DFT results

HSE06+D3 gives Ag₂SiSe₂S [Cmc2₁] a formation energy of -0.35 eV/atom.